* aluminum arsenide (space group #216), knocked-on arsenic atom, PKA coordinated by 4 Al, 144-atom supercell, 0 K, recoil direction [0.17 -1 0.01], 48° from the direction to a bonded neighbor, impact parameter 1.6 Å with the Al atom 4.4 Å ahead, single trajectory, PKA energy 17.2 eV: r2SCAN molecular dynamics excess potential energy over the defect-free crystal at t = 61.28 fs 10.49 eV, excess potential energy over the defect-free crystal at t = 93.47 fs 12.08 eV, excess potential energy over the defect-free crystal at t = 137.3 fs 12.97 eV, excess potential energy over the defect-free crystal at t = 200.6 fs 11.86 eV, excess potential energy over the defect-free crystal at t = 302.87 fs 12.26 eV, excess potential energy over the defect-free crystal at t = 453.83 fs 10.83 eV
* alpha-Al2O3 (space group R-3c), C on O's site next to F on O's site, charge +1, spin 1, about C1 symmetry, nucleus: Al with 5 O at 1.82 to 2.09 Å and 1 C at 2.10 Å, 2.1 Å from the atom with the most spin: HSE06 (remark: the ground state is unsure; the sign means little, as η is near 1) aluminum-27 nuclear quadrupole coupling eQV_zz/h -4.84 MHz, EFG asymmetry parameter η 0.94
* SiO2(101) (α-cristobalite, 4.9 single silanols/nm²), band of the O-H stretch of hydrogen-bonded OH bonded to Si (the lower in wavenumber of 2 such; one mode per cell) at the reacting site after the step O-H* + RuCpEt(CO)2 → O-Ru(C5H5)(CO)2* + C2H6, cell area 1.6 nm²: GGA-PBEsol (remark: not checked against measurements; the product may have lower forms) IR intensity per cell with the field normal to the surface 35 km/mol
* SiH2I2* → SiHI2* + H* on Ru/Si-terminated CsCl-type RuSi(110) with 7.2 Cl/nm² preadsorbed, surface cell area 0.97 nm²: harmonic transition-state theory on RPBE//rev-vdW-DF2 (remark: the layer rearranges into a higher form than its reference, and a lower one may exist; an adsorbed state may be short-lived; the surface itself rearranges; the reactant is unbound in this method, so this means little) log10(k1/s⁻¹), forward step, T = 200 °C -1.8, log10(k1/s⁻¹), forward step, T = 300 °C 0.8, log10(k1/s⁻¹), forward step, T = 400 °C 2.5
* In2O3 with an amorphous structure, O atom (bonded to 4 In at 2.08 to 2.21 Å), quenched sample no. 7, free of defects: r2SCAN with semicore states (remark: such values missed their lab check; a learned potential made the glass) ¹⁷O quadrupole coupling constant (C_Q) -2.13 MHz
* amorphous HfO2 with 6.7 F atoms/nm², C atom (bonded to O and 2 C, and to O of the surface) of intact adsorbed hexafluoroacetylacetone (enol), adsorbate coverage of 0.84 per nm²: r2SCAN ΔSCF on r2SCAN+rVV10 geometries (remark: not checked against measurements; one small patch, and a learned potential made the glass; the surface is metastable, as it has a lower form; a bond of the surface opens) change in carbon 1s binding energy from that of carbon bonded to O and 2 C in gaseous hexafluoroacetylacetone at heavy-atom distances of 1.31, 1.36 and 1.52 Å -0.12 eV, initial-state part of the C 1s shift (relative to C bonded to O and 2 C in gaseous Hhfac, 1.31, 1.36 and 1.52 Å from its heavy neighbours) 1.00 eV, final-state (screening) part of the C 1s shift (relative to C bonded to O and 2 C in gaseous Hhfac, 1.31, 1.36 and 1.52 Å from its heavy neighbours) -1.12 eV
* amorphous In-Zn oxide (In:Zn = 1:3), Zn atom (bonded to 4 O; 3.11 Å from the defect) at an O vacancy (charge 0; the missing O was bonded to 2 In and 2 Zn; nearest metals Zn at 1.8 Å, In at 2.2 Å, In at 2.2 Å, Zn at 2.4 Å and Zn at 3.1 Å): HSE06 on r2SCAN geometries (remark: such values missed their lab check; a learned potential made the glass; it may ionize in a larger cell) ⁶⁷Zn quadrupolar coupling constant C_Q -18.5 MHz
* Nb2N (space group P-31m), Y migration by the vacancy mechanism, on Nb's site, paired with a vacancy of Nb: r²SCAN (remark: this method missed its lab check) Ea for diffusion at constant cv 3.28 eV